DFT results

* calcium cobalt nickel nitride (Ca2CoNiN2) (P4_2/mnm), phosphorus dopant on a nitrogen site (P_N), 1 out of 8: DFT (r2SCAN) (remark: doubtful) lattice constant a 5.121 Å, lattice constant c 7.150 Å, mean distance from the doped site to its 2 nearest neighbours 1.991 Å, change in volume per atom 6.284 %
* Si4CGe3 (C2), bismuth dopant on a germanium site (Bi_Ge) (site 3 of 3), 1 out of 24: DFT (r2SCAN) calculated widest gap near the Fermi level 0.479 eV, calculated gap between filled and empty levels 0.000 eV
* PtGeTe (Pca2_1): HISS calculated widest gap near the Fermi level 0.477 eV, calculated gap between filled and empty levels 0.477 eV
* CdIn4As4Se (R3m), sulfur dopant on an arsenic site (S_As) (site 1 of 4), 1 out of 16: WC (remark: doubtful: it includes the strain energy of another functional's geometry) substitution energy -0.43 eV
* intermetallic Ba8La (I4/mmm), (100) slab, 6.3 Å thick film: WC work function 0.63 eV
* vanadium aluminum carbide (V3AlC2) (P6_3/mmc), nitrogen dopant on a carbon site (N_C), 1 out of 16: r2SCAN+rVV10 substitution energy -1.15 eV
* MnSn2 (I4/mcm), Ca substituting for Mn, 25% Ca: DFT-PBEsol lattice constant a 6.722 Å, lattice constant c 5.651 Å, mean distance from the doped site to its 10 nearest neighbours 3.045 Å, change in volume per atom 13.45 %
* vanadium hafnium niobium carbide (VHf2NbC4) (C2/m): MACE-MPA-0 (machine-learned potential) bulk modulus 282 GPa
* intermetallic Pt3In2 (P6_3/mmc), magnesium dopant on an indium site (Mg_In) (site 1 of 3), 1 out of 16: DFT (r2SCAN) density of states within about 0.4 eV of the Fermi level 0.250 states/eV per atom
* bismuth rhodium bromide (BiRhBr6), neutral rhodium monovacancy (V_Rh) in a sheet, 32-atom host supercell: r2SCAN+D3(BJ) ionization potential 6.91 eV
* nickel gold antimonide (Ni3AuSb8) (R-3), (0001) slab, 7.3 Å thick film: hybrid DFT (HSE06) work function 4.62 eV
* CeSbTe (P4/nmm), (101) slab, 7.8 Å thick film: DFT (r2SCAN) density of states within about 0.2 eV of the Fermi level 0.752 states/eV per atom, spin polarisation near the Fermi level 92.07 %, largest spin moment on one atom 0.995 μB
* strontium scandium titanium oxide (Sr2ScTiO6) (C2/m), neutral oxygen monovacancy (V_O) (4-fold site), 30-atom host supercell: DFT (r2SCAN) density of states within about 0.4 eV of the Fermi level 0.368 states/eV per atom, spin polarisation near the Fermi level -22.57 %, net spin moment of the cell 0.908 μB, largest spin moment on one atom 0.128 μB
* ZrGa2Al3 (C2/c), (001) surface, 15.6 Å film: hybrid DFT (HSE06) density of states within about 0.2 eV of the Fermi level 0.225 states/eV per atom
* barium hafnium oxide (Ba2HfO4) (I4/mmm): DFT (r2SCAN) calculated band gap 3.85 eV
* ordered SnS1.2Se0.8, chlorine dopant on a sulfur site (Cl_S) (site 2 of 3) in a sheet, 1 out of 12: DFT-PBEsol calculated widest gap near the Fermi level 0.845 eV, calculated gap between filled and empty levels 0.000 eV
* intermetallic VMnIrNi (Pmmm), neutral nickel monovacancy (v_Ni), 32-atom simulation cell, with respect to the elemental phases: PET-OMat-S (machine-learned potential) formation energy 2.61 eV
* ordered PtCoSi0.5Ge0.5 (P4mm): TASK density of states within about 0.4 eV of the Fermi level 0.602 states/eV per atom, spin polarisation near the Fermi level -76.60 %, largest spin moment on one atom 1.055 μB
* intermetallic Ti3Nb2Ru5 (P-1): r2SCAN+SOC density of states within about 0.4 eV of the Fermi level 0.689 states/eV per atom
* intermetallic MgScPd6 (P4/mmm), neutral palladium monovacancy (V_Pd) (next to 8 Pd and 4 Sc), 32-atom host supercell: DFT-PBEsol density of states within about 0.4 eV of the Fermi level 0.781 states/eV per atom
* ruthenium zinc antimonide (Ru9Zn7Sb8) (Fm-3m), germanium dopant on an antimony site (Ge_Sb) (4-fold site), 1 out of 8: DFT (r2SCAN) substitution energy 0.59 eV
* Ba5InGa2 (I4/mcm), neutral Ga-on-In antisite, 32-atom cell: r2SCAN+SOC density of states within about 0.4 eV of the Fermi level 1.020 states/eV per atom
* intermetallic Ta4IrRuAl6 (P-3m1): DFT-PBEsol formation energy -0.49 eV per atom
* ordered In0.75Ga0.25P0.25Sb0.75 (R3m), selenium dopant on a phosphorus site (Se_P), 1 out of 4: DFT-PBEsol density of states within about 0.4 eV of the Fermi level 0.129 states/eV per atom